Computed values

Crystal & Symmetry & Case & Theory & Remark & Result \\
\hline
Ru(0001), with a full layer of H in fcc hollows & - & Cl atom (bonded to 3 Ru of the surface) of reacted Cl2 (split into 2 × Cl (on Ru)), coverage 0.99 per nm² & RPBE ΔSCF on r2SCAN+rVV10 geometries & not checked against measurements; other products may be lower & Cl 2p3/2 binding energy shift relative to Cl bonded to Cl in gas-phase Cl2, after adding the work function of the adsorbate-free surface -4.33 eV \\
amorphous InGaZnO4 (cooled at 270 K/ps) & - & O atom (bonded to 1 In and 3 Zn; 3.26 Å from the defect) at an O vacancy (charge +2; the missing O was bonded to 1 In, 1 Ga and 2 Zn; nearest metals In at 2.4 Å, Zn at 2.4 Å, Ga at 2.6 Å, Zn at 3.0 Å and Zn at 3.2 Å) & DFT-r2SCAN & such values missed their lab check; a learned potential made the glass; the sign means little, as η is near 1 & C_Q(¹⁷O) 2.25 MHz; asymmetry parameter η of the electric field gradient tensor 0.99 \\
a-HfO2 surface, F surface density 6.7 nm⁻² & - & ligand transfer F* + In(CH3)3 → CH3* + InF(CH3)2, which hands CH3 to a top Hf atom (originally bonded to 5 F and 1 O), surface unit cell of 1.19 nm² & HSE06-D3(BJ)//r2SCAN+rVV10 & r2SCAN+rVV10 missed its lab check on barriers; a higher saddle may lie on the way; a lower path may exist; one patch of a glass that a learned potential made; the barrier may be largely the molecule's release from another site; the surface is metastable, as it has a lower form & activation energy from the adsorbed state 0.88 eV; transition-state energy vs. reactants at infinite separation -0.31 eV; reverse activation barrier relative to the adsorbed products 0.18 eV \\
the reaction Ir(acac)3(g) + 11/6 (CH3)3CNH2(g) → Ir(s) + 6 CH3C(CH2)OH(g) + 5/6 CH3CCH(g) + 11/6 HCN(g) & - & acac: acetylacetonate & rev-vdW-DF2 & this method missed its lab check, putting depositions too far uphill & electronic contribution to the reaction energy 7.94 eV; reaction Gibbs energy at 200 °C with all gaseous species at partial pressures of 1 bar 2.42 eV; reaction Gibbs energy at 300 °C with all gaseous species at partial pressures of 1 bar 1.38 eV; reaction Gibbs energy at 400 °C with all gaseous species at partial pressures of 1 bar 0.35 eV \\
alpha-GaN & - & Ga-vacancy-assisted migration of Ga-site Al, path: the lowest for long-range travel within one plane, charge -3 & DFT-r2SCAN & not checked against measurements & migration energy barrier 2.25 eV \\
zinc-blende AlP & F-43m & B on Al's site, neutral, 1e20 defects/cm³ & PBEsol (partly with r2SCAN force constants) + T-matrix and Boltzmann transport & the same calculation in r2SCAN missed its lab check & κL (300 K, defect mass perturbation only) 74.7 W/m-K; lattice thermal conductivity at 300 K with defect scattering from force-constant changes only 61.9 W/m-K \\
an isolated pair of neutral Ir and Tl atoms & - & lowest electronic state found, relative to the separate atoms & scalar-relativistic LDA & not checked against measurements & V(r = 0.45 Å) 8127.3 eV; V(r = 0.5 Å) 5634.0 eV; V(r = 0.6 Å) 2923.1 eV; V(r = 0.7 Å) 1633.1 eV; V(r = 0.8 Å) 951.8 eV; V(r = 0.9 Å) 573.5 eV \\
dissociative (e,2e) ionization of gas-phase NbO(OH) to OH⁺ and neutral NbO & - & - & PBE0-D3(BJ)//ωB97X-D3(BJ) & not checked against measurements & reaction threshold energy from thermochemistry at 0 K 17.45 eV \\
CdPPd5 & P4/mmm & DFT-r2SCAN optimised crystal structure & r2SCAN with spin–orbit coupling & - & Sharvin conductance per unit area through the (001) plane 0.513 ×10¹⁵ S/m²; Sharvin conductance per unit area through the (100) plane 0.409 ×10¹⁵ S/m²; Sharvin conductance per unit area through the (110) plane 0.445 ×10¹⁵ S/m²; Sharvin conductance per unit area through the (101) plane 0.465 ×10¹⁵ S/m²; Sharvin conductance per unit area through the (111) plane 0.465 ×10¹⁵ S/m² \\
reaction Mo(CH2CHCH2)Cp(CO)* → MoCp(CO)* + CH2CHCH2* on Mo(111) & - & - & rev-vdW-DF2 & this method missed its lab check; further bonds break past the saddle & forward activation barrier from the adsorbed reactant 0.43 eV \\
loss of H⁺ from the neutral complex [Hf(HO2)(OH)3(H2O)2] to give [Hf(O2)(OH)3(H2O)2]⁻ in water & - & ligand, in any protonation state: peroxide & ωB97M-V/SMD//B3LYP-D4 with no outer waters and a literature proton hydration energy & this method missed its lab check; the method's mean absolute error on like measurements is 4.1 log units & −log Ka at 25 °C 5.3; standard reaction free energy ΔG° at 25 °C 30.0 kJ/mol \\
CHF3 adsorbed on a free monolayer of MoS2, with one top S in 16 missing & - & coverage 0.72 per nm², intact & r2SCAN+rVV10 & - & minimum nonbonded H(ads)···S(surf) distance 3.10 angstrom; largest adsorption-induced change in C-F bond length 0.006 angstrom; largest adsorption-induced change in C-H bond length 0.001 angstrom \\
bare Pt(111) & - & one impact of a neutral 6.8 eV Xe atom, incident at 45° from the normal, on a line that passes 1.61 Å from Pt at the top and 0.84 Å from Pt at the top, slab at 0 K & r2SCAN molecular dynamics & one trajectory, not a mean & final kinetic energy of the remaining atoms after 440 fs 0.72 eV; net potential energy gained by the end of the 440 fs simulation 0.99 eV; final energy loss to the surrounding solid through damping after 440 fs 0.45 eV \\
amorphous In-Ga-Zn-O (In:Ga:Zn = 2:1:1) & - & Zn atom (bonded to 4 O; 3.92 Å from the defect) at an O vacancy (charge +2; the missing O was bonded to 4 In; nearest metals In at 2.1 Å, In at 2.2 Å, In at 2.6 Å, In at 2.9 Å and In at 3.5 Å) & DFT-r2SCAN & not checked against measurements; a learned potential made the glass; without the cell's charged background, about 0.2 eV higher per unit of positive charge; with the core hole its sign may differ & ΔEB(Zn 1s, initial state) with respect to the pristine-film Zn average -0.51 eV; initial-state ΔBE(Zn 1s) vs. the same atom without the defect -0.02 eV \\
AlN (wurtzite), Sc content 41.7% of cation sites & - & (0001) thin film under +2% biaxial strain, one quasirandom Al28Sc20N48 supercell & r2SCAN+rVV10 & - & Q_Bader(Al), mean 2.49 e; Q_Bader(Sc), mean 1.89 e; Q_Bader(N), mean -2.24 e \\
Al3Sc & Pm-3m & P trapped at a vacancy of Al, P next to 4 Sc and 8 Al, including the vacancy's formation, P taken from PH3 with release of H2, removed Al referred to the pure element & r2SCAN+rVV10 on rescaled r2SCAN geometries & not checked against measurements & solution energy E_sol excluding zero-point energy 0.21 eV; ΔE_sol (with r2SCAN ZPE correction) 0.00 eV \\
gas-phase dissociation Ti(C5Me5)(OMe)2⁺ → Ti(OMe)2⁺ + C5Me5 & - & - & ωB97M-V//ωB97X-D3(BJ) & not checked against measurements & dissociation energy at 0 K 4.22 eV \\
alpha-quartz SiO2 & P3221 & interstitial H next to interstitial H, charge -1, spin 1/2, about C2 symmetry, nucleus: Si with 4 O at 1.58 to 1.63 Å, 2.71 Å from the atom with the most spin, mean of 2 alike & PBEsol on HSE06 geometries & this charge is never the stable one; the isotropic part lacks core polarization & isotropic HFCC of ²⁹Si -2.90 MHz; anisotropic ²⁹Si hyperfine constant b (A∥ = a + 2b) -0.51 MHz \\
amorphous In-Ga oxide (In:Ga = 1:1) & - & O atom (bonded to 1 In and 2 Ga at 1.86 to 2.14 Å), defect-free, quenched sample 1 & HSE06 on r2SCAN geometries & such values missed their lab check; a learned potential made the glass & C_Q(¹⁷O) 4.67 MHz \\
saturated AlN(10-10) with one Al–OH bond per topmost Al and one N–H bond per topmost N & - & band of the torsion of OH bonded to Al (6 modes per cell), 0.9 nm² supercell & r2SCAN+rVV10 & less sure, as it couples to atoms that were held & harmonic wave number of the lowest-energy mode in the band 512 cm-1; ν̃_harm of the band's highest-wavenumber component 535 cm-1 \\
amorphous Al2O3 on monolayer MoS2 & - & Al atom (bonded to 5 O at 1.77 to 2.01 Å; 4.8 Å into the amorphous Al2O3 from the interface) in a stack & HSE06 ΔSCF on HSE06+D3(BJ) geometries & atoms' shifts narrowly missed their lab check; one small model of the interface; the frozen core made Al's shifts 12% off in test molecules & Al 2p core-level shift with respect to the mean binding energy in the a-Al2O3 interior 0.24 eV \\
SiCl adsorbed on Si-terminated NbSi2(10-12) & - & - & RPBE//rev-vdW-DF2 & the same calculation in rev-vdW-DF2 missed its lab check & E_form (ref. SiH4(g), HCl(g), H2(g)) -1.16 eV \\
epitaxial Nb strained to the in-plane lattice of Pd(100) & - & - & r2SCAN+rVV10 & - & in-plane biaxial strain relative to the film's own bulk bcc (100) (positive = tensile) -16.5 %; ε∥ relative to fcc (100) at the same atomic volume (+ tensile, − compressive) -6.3 % \\
reaction MoI4(g) + 3/2 Si2H6(g) → MoSi2(s) + SiI4(g) + 9/2 H2(g) & - & - & ωB97M(2) with measured sublimation enthalpies and rev-vdW-DF2's formation energy of the solid & the same calculation in ωB97M-V missed its lab check & ΔrH(298 K) -4.32 eV \\